LaAgCdSb2 (P3m1) by DFT-PBEsol => theoretical lowest direct band-gap energy E_dir 0.590 eV
titanite-type CaGe2O5 (C2/c), +1% biaxial strain in the (001) plane by PBEsol+D3(BJ) => theoretical lowest direct band-gap energy E_dir 2.561 eV